Calculated properties

An Y–C defect pair (Y(Al)–C(O)) in corundum (aluminum oxide) (charge +3, spin 1/2, about C1 symmetry, nucleus: O with 1 C at 1.40 Å and 3 Al at 1.94 to 2.11 Å, 1.4 Å from the atom with the most spin) was studied in DFT-HSE06, where its site-projected net spin of p character (PAW sphere) equals 0.059 electrons.